Compound	Space group	System	Functional	Remark	Result
monoclinic Ge4 In2 Sr3	C2/m	-	DFT (PBEsol)	-	electronic DOS in a window of about ±0.2 eV centered on the Fermi energy 0.154 states/eV per atom
tetragonal Fe6 Ni7 Pt1	P4/mmm	-	PET-OMat-S (machine-learned potential)	-	E_f -0.05 eV atom⁻¹
Si2C3	C2/m	-	mBJ	-	strong-absorption edge at α = 10 × 10⁴ cm⁻¹ 3.172 eV; 589 nm reflectivity 25.48 %; index of refraction n for 589 nm light 3.039; k (589 nm) 0.000; index of refraction n for 193 nm light 3.276; k (193 nm) 1.663
monoclinic C4 Ge1 Si4 Sn1	Cm	-2.4% (010) biaxial strain	r2SCAN meta-GGA	doubtful	E_strain 17.84 meV/atom